low-density amorphous InGaZnO<sub>4</sub> (4.75 g/cm³), Ga atom (bonded to 4 O; 3.44 Å from the defect) at interstitial H (charge +1; as a hydroxyl; nearest metals Zn at 2.5 Å, In at 2.6 Å, Ga at 2.6 Å, Zn at 2.6 Å and Zn at 2.8 Å)
functional: HSE06 on r²SCAN geometries
remark: such values missed their lab check; a learned potential made the glass; includes a lasting rearrangement of the glass
⁷¹Ga NMR quadrupolar coupling parameter C_Q: 21.0 MHz

amorphous InGaO_x (In/Ga = 1/5), Ga atom (bonded to 4 O; to 5 O without the defect; 3.90 Å from the defect) at interstitial H (charge -1; as H on metal; nearest metals Ga at 1.7 Å, In at 2.3 Å, Ga at 2.5 Å, In at 2.8 Å and In at 3.1 Å)
functional: r2SCAN
remark: such values missed their lab check; a learned potential made the glass; usually not the lowest form at this charge
⁷¹Ga NMR quadrupolar coupling parameter C_Q: -27.6 MHz
η (EFG): 0.40

amorphous In-Ga-Zn oxide (In:Ga:Zn = 1:3:2), Ga atom (neighbours O at 1.83, 1.85, 1.97 and 2.23 Å; H at 1.56 Å; nearest metal Zn at 3.02 Å; 1.56 Å from the defect) at an O vacancy holding two H (charge 0; as two H on metals; the missing O was bonded to 2 Ga and 1 Zn; nearest metals Ga at 1.9 Å, Ga at 2.0 Å, Zn at 2.2 Å, Ga at 3.1 Å and Ga at 3.2 Å)
functional: r2SCAN
remark: such values missed their lab check; a learned potential made the glass
⁷¹Ga NMR quadrupolar coupling parameter C_Q: 26.3 MHz
η (EFG): 0.80

amorphous Ga<sub>2</sub>O<sub>3</sub> (a-Ga<sub>2</sub>O<sub>3</sub>), Ga atom (bonded to 5 O; 3.59 Å from the defect) at an O vacancy holding one H (charge -1; as H on metal; the missing O was bonded to 3 Ga; nearest metals Ga at 1.6 Å, Ga at 1.9 Å, Ga at 2.4 Å, Ga at 3.2 Å and Ga at 3.5 Å)
functional: HSE06 on r²SCAN geometries
remark: such values missed their lab check; a learned potential made the glass; metals trap two of the electrons, and in HSE06 such forms are almost never as stable as charge +1
⁷¹Ga NMR quadrupolar coupling parameter C_Q: -29.4 MHz

amorphous mixed oxide of indium, gallium and zinc in the atomic proportions 2:1:1, Ga atom (bonded to 5 O; 2.44 Å from the defect) at an O vacancy holding two H (charge +2; as one H on metal and a hydroxyl; the missing O was bonded to 4 In; nearest metals In at 2.0 Å, In at 2.3 Å, In at 2.4 Å, In at 2.7 Å and In at 3.6 Å)
functional: HSE06 on r²SCAN geometries
remark: such values missed their lab check; a learned potential made the glass
⁷¹Ga NMR quadrupolar coupling parameter C_Q: 18.8 MHz